## a-InGaZnO<sub>4</sub> at a low density of 5.53 g/cm³, O atom (bonded to 2 In and 1 Zn; 4.00 Å from the defect) at an O vacancy holding two H (charge +2; as one H on metal and a hydroxyl; the missing O was bonded to 4 In; nearest metals In at 2.3 Å, In at 2.3 Å, In at 2.3 Å, In at 2.6 Å and Ga at 3.6 Å)
r2SCAN meta-GGA results
remark: such values missed their lab check; a learned potential made the glass
quadrupole coupling C_Q of ¹⁷O: 5.25 MHz
field-gradient asymmetry η: 0.50